Computed values

Y3ScAl4 intermetallic (#123), (110) surface, 4.9 Å film by r2SCAN → density of states N(E) averaged over approximately E_F ± 0.2 eV 0.677 states/eV per atom